First-principles data

initially clean monoclinic HfO2(-111) with 0.8 O per nm² each replaced by 2 F (lateral cell area of 1.31 nm²) was studied in RPBE//r2SCAN+rVV10, where its shift of the vacuum level from the unmodified surface, relative to the potential deep in the slab equals 0.06 eV.
a rearranged form of bare β-Si3N4(0001), after replacing 2 N by 3 O at 2.0 places per nm² (lateral cell area of 1.50 nm²) was studied in RPBE//r2SCAN+rVV10 (remark: a rebuilt layer, which a real surface needn't reach), where its shift of the vacuum level from the unmodified surface, relative to the potential deep in the slab equals 0.30 eV.
pristine rutile TiO2(110) after substitution of 2 Cl for each of 5.2 O/nm² (lateral cell area of 1.15 nm²) was studied in r2SCAN+rVV10 (remark: a rebuilt layer, which a real surface needn't reach; sensitive to the slab's thickness), where its shift of the vacuum level from the unmodified surface, relative to the potential deep in the slab equals 1.10 eV.
Within HSE06//r2SCAN+rVV10, a rearranged model of OH-containing a-Al2O3 with HF adsorbed at an areal density of 1.8 nm⁻² (lateral cell area of 1.11 nm²) (remark: a rebuilt layer, which a real surface needn't reach; one patch of a glass that a learned potential made) is found to have a shift of the vacuum level from the unmodified surface, relative to the potential deep in the slab of -0.03 eV.
(2×1)-reconstructed Si(100) with one H on every dimer atom after H→F exchange of 5.1 per nm² (lateral cell area of 1.18 nm²) was studied in RPBE//r2SCAN+rVV10 (remark: r2SCAN+rVV10 missed its lab check on level shifts), where its shift of the vacuum level from the unmodified surface, relative to the potential deep in the slab equals 1.12 eV.
initially bare wurtzite ZnO(10-10) with 4.5 O/nm² each replaced by 2 F (lateral cell area of 1.34 nm²) was studied in RPBE//r2SCAN+rVV10, where its shift of the vacuum level from the unmodified surface, relative to the potential deep in the slab equals 1.25 eV.
initially adsorbate-free monoclinic ZrO2(-111) after uptake of 1.5 HCl per nm² (lateral cell area of 1.33 nm²) was studied in RPBE//r2SCAN+rVV10, where its shift of the vacuum level from the unmodified surface, relative to the potential deep in the slab equals 0.18 eV.